Q: What does WC give for CaPd2Au4 [I4/mmm, no. 139]?
A: The theoretical band gap is 0.00 eV.

Q: What does rSCAN give for PdCuSn2 [Fm-3m, no. 225]?
A: The theoretical band gap is 0.00 eV.